Calculated properties

At the r2SCAN level, Fe3Ru3Ag [P6/mmm] shows a largest atomic moment of 2.89 μB, a magnetisation of 0.00 T, a size of the spin polarisation at Fermi level of 0.00 % and a lead of parallel spins over the best other order of -16 meV per magnetic atom.

At the r2SCAN+rVV10 level, Zn3CoTe5 [P2_1, No. 4] shows a volume of 26 Å³ per atom.

According to r2SCAN+rVV10, LiV3O8 [P2_1/m, No. 11] has a bulk modulus of 73 GPa.

According to r2SCAN, BaRh2Ge2As4 [Pc] has a net moment of 0.0 μB per atom.

At the r2SCAN+rVV10 level, CdBeSe2 [I-42d] shows a shear modulus of 29 GPa and a Young's modulus of 77 GPa.

According to r2SCAN, rock-salt LaP [Fm-3m, No. 225] (spin-restricted) has a shear modulus of 47.6 GPa and a Young's modulus of 118 GPa.

According to r2SCAN+rVV10, ScCoNi3As4 [P3m1] has a density of 7.01 g/cm³, an energy above competing phases of 142 meV/atom, a cohesive energy of 4.46 eV/atom and a states at Fermi level of 0.53 per eV per atom.

According to r2SCAN+rVV10, Ag4NiTe4 [P-1, No. 2] has a volume of 23 Å³ per atom.

According to r2SCAN+rVV10, Ru2AgP3 [Cmc2_1, No. 36] has a calculated band gap of 0.0 eV.

According to r2SCAN, SrMoO3 [P63/mmc] has a largest atomic moment of 0.55 μB, a magnetisation of 0.00 T and a size of the spin polarisation at Fermi level of 0.00 %.

At the r2SCAN+U level, Li5Fe7O3F13 [P1, No. 1] shows a volume of 11 Å³ per atom.

According to r2SCAN, the (001) surface of Co2B [I4/mcm] has a surface energy of 2.8 J/m².

According to r2SCAN, Sr6(O2)7 [P2_1/c, No. 14] has a density of 4.12 g/cm³, an energy above competing phases of 15 meV/atom and a cohesive energy of 4.40 eV/atom.

According to r2SCAN, Sr2Ge3O8(110) [C2/m, No. 12] has a surface energy of 0.8 J/m².

According to r2SCAN+U, SrAcFeReO6 [P4/mmm, No. 123] has a largest atomic moment of 3.83 μB, a magnetisation of 0.00 T and a lead of parallel spins over the best other order of -337 meV per magnetic atom.

According to r2SCAN, the (110) surface plane of cervantite (SbO2) has a surface energy of 0.8 J/m².

At the r2SCAN level, ThMn12-type YFe12 [I4/mmm] shows a density of 7.36 g/cm³, an energy above competing phases of 32 meV/atom, a cohesive energy of 4.60 eV/atom and a states at Fermi level of 0.64 per eV per atom.

According to r2SCAN+rVV10, Mg3Be4As4Se [R-3m, No. 166] has a shear modulus of 52 GPa and a Young's modulus of 129 GPa.

According to PBEsol+DMFT at 600 K with a fixed double counting, paramagnetic, NiPd [P-6m2] has a paramagnet's gap by DMFT of 0.0 eV, a mass enhancement by DMFT of 2.47, an electronic heat capacity coefficient γ by DMFT, per formula unit of 49.8 mJ/(mol K²), a largest instantaneous local moment along one axis by DMFT of 1.06 μB and a paramagnet's largest lasting local moment along one axis by DMFT of 0.61 μB.

At the r2SCAN level, CoPb [Immm] shows a volume of 21 Å³ per atom.

According to r2SCAN+rVV10, WSe5 [P2_1, No. 4] has a density of 6.45 g/cm³, an energy above competing phases of 32 meV/atom and a cohesive energy of 3.93 eV/atom.

At the r2SCAN level, Cs2Sn2Se3(100) [P2_13, No. 198] shows a surface energy of 0.1 J/m².

At the r2SCAN+U level, Cr4Ti5Si3O20 [P1, No. 1] shows a volume of 11 Å³ per atom.

At the r2SCAN+rVV10 level, LuVBi2 [R-3m, No. 166] shows a density of 10.22 g/cm³, an energy above competing phases of 160 meV/atom, a cohesive energy of 3.98 eV/atom and a states at Fermi level of 0.61 per eV per atom.